Calculated properties

Task: estimate the PBEsol+SOC result for cubic intermetallic Mg₃Nd in Fm3̄m.
Answer: density of states within about 0.4 eV of the Fermi energy 1.892 states/eV per atom, largest local magnetic moment (spin contribution) 3.141 Bohr magnetons and magnitude of the largest atomic orbital magnetic moment 2.695 Bohr magnetons
Experimentally, it has an ordered moment of 1.3 μB (DO3, for Nd, 2 K, neutron diffraction).

Q: What does r2SCAN+SOC give for tetragonal calcium magnesium silver selenide CaMgAg₄Se₈ in I4̄ (remark: doubtful: the average over energy may be far from the value at the Fermi level itself, and can even change the other way)?
A: The density of states within about 0.4 eV of the Fermi energy is 0.291 states/eV per atom.

Q: What does BEEF-vdW give for monoclinic yttrium scandium sulfide YScS₂ in Cm?
A: The density of states within about 0.4 eV of the Fermi energy is 0.392 states/eV per atom.

Task: estimate the GGA-PBEsol result for hexagonal hafnium magnesium boride HfMgB₄ in P6/mmm (m/n superlattice, m = 1, n = 1).
Answer: density of states within about 0.4 eV of the Fermi energy 0.136 states/eV per atom, Hill shear modulus 145.0 GPa, isotropic Young's modulus in the Voigt–Reuss–Hill (VRH) scheme 346.2 GPa, C11 543.7 GPa, C12 38.41 GPa and C13 57.00 GPa

Task: estimate the MVS result for trigonal Hf₄S₅Te₃ in P3m1.
Answer: density of states within about 0.4 eV of the Fermi energy 0.198 states/eV per atom

Q: What does LDA give for monoclinic In₂SnGeBi₂ in Pm?
A: The density of states within about 0.4 eV of the Fermi energy is 0.525 states/eV per atom.

Q: What does GGA-PBEsol give for tetragonal Cs₂PbClI₅ in I4mm?
A: The density of states within about 0.4 eV of the Fermi energy is 0.568 states/eV per atom and the maximum phonon frequency at Γ (simulation cell) is 212.3 1/cm.

Task: estimate the AM05 result for monoclinic Hf₄SiGe₃ in Pm.
Answer: density of states within about 0.4 eV of the Fermi energy 0.269 states/eV per atom and mixing energy relative to HfSi and HfGe in the Pnma structure 5.963 meV/atom

Task: estimate the r2SCAN+rVV10 result for rhombohedral intermetallic Au₃Sn₂Pb in R32.
Answer: density of states within about 0.4 eV of the Fermi energy 0.341 states/eV per atom

Task: estimate the WC result for tetragonal intermetallic TiNbVBi in I4/mmm.
Answer: density of states within about 0.4 eV of the Fermi energy 0.870 states/eV per atom

Q: What does LDA give for tetragonal silver cadmium lead oxide Ag₂CdPbO₄ in I4̄2m?
A: The density of states within about 0.4 eV of the Fermi energy is 0.420 states/eV per atom.

Q: What does r²SCAN give for AlPt in P4/mmm?
A: The density of states within about 0.4 eV of the Fermi energy is 0.316 states/eV per atom and the maximum phonon frequency at Γ (simulation cell) is 288.4 1/cm.

Q: What does MS-B86bl give for tetragonal cobalt rhodium silicide CoRhSi₄ in P4/mmm?
A: The density of states within about 0.4 eV of the Fermi energy is 0.263 states/eV per atom.

Task: estimate the WC result for monoclinic scandium aluminum gallium silicide Sc₆AlGaSi₄ in C2/m ((001) plane strained biaxially by +1.6%).
Answer: density of states within about 0.4 eV of the Fermi energy 0.582 states/eV per atom

Q: What does GGA-PBEsol give for hexagonal hafnium zirconium vanadium nitride Hf₂Zr₃VN₆ in P6̄2m?
A: The density of states within about 0.4 eV of the Fermi energy is 0.382 states/eV per atom, the spin polarization near the Fermi level is 6.19 %, the Hill shear modulus is 152.6 GPa, the isotropic Young's modulus in the Voigt–Reuss–Hill (VRH) scheme is 384.3 GPa, the C11 is 505.1 GPa and the C12 is 156.6 GPa.

Q: What does HSE give for Y3Bi5O4 in C2 (on the lattice of Y3Sc5O4)?
A: The density of states within about 0.4 eV of the Fermi energy is 0.171 states/eV per atom.

Task: estimate the optB88-vdW result for cubic scandium tantalum niobium oxide Sc₆TaNbO₂ in Fm3̄m.
Answer: density of states within about 0.4 eV of the Fermi energy 1.091 states/eV per atom and maximum phonon frequency at Γ (simulation cell) 411.8 1/cm

Q: What does optB86b-vdW give for orthorhombic intermetallic Ca₂Pt₃Au₃Al₄ in Cmmm (remark: doubtful)?
A: The density of states within about 0.4 eV of the Fermi energy is 0.451 states/eV per atom.

Task: estimate the r2SCAN+SOC result for orthorhombic HfZrTi₂Ta₄Ge₄ in Amm2.
Answer: density of states within about 0.4 eV of the Fermi energy 0.515 states/eV per atom

Task: estimate the HSE12 result for tetragonal intermetallic CoAl₂ in P4/mmm.
Answer: density of states within about 0.4 eV of the Fermi energy 0.221 states/eV per atom and maximum phonon frequency at Γ (simulation cell) 426.2 1/cm

Task: estimate the GGA-PBEsol result for TiSi4TaC6 in P3m1 (remark: doubtful: the average over energy may be far from the value at the Fermi level itself, and can even change the other way).
Answer: density of states within about 0.4 eV of the Fermi energy 0.175 states/eV per atom

Q: What does r²SCAN give for monoclinic intermetallic Au₂Cu in C2/m?
A: The density of states within about 0.4 eV of the Fermi energy is 0.284 states/eV per atom.

Q: What does GGA-PBEsol give for orthorhombic intermetallic Hf₂TiZr₆Ag₃ in Cmmm (+3% biaxial strain in (001), no Poisson relaxation)?
A: The density of states within about 0.4 eV of the Fermi energy is 0.920 states/eV per atom, the strain energy per atom is 25.30 meV/atom and the direction-averaged in-plane stress σip (positive for tension) is 6.150 GPa.

Task: estimate the GGA-PBEsol result for orthorhombic intermetallic Ir₆Zn₃ZrAl₂ in Immm ((100) plane strained biaxially by -0.75%).
Answer: density of states within about 0.4 eV of the Fermi energy 0.240 states/eV per atom, strain energy per atom 2.129 meV/atom and direction-averaged in-plane stress σip (positive for tension) -3.344 GPa